DFT results

[r²SCAN] Co5Al4Si (P4/mmm): atomic volume = 11 Å^3/atom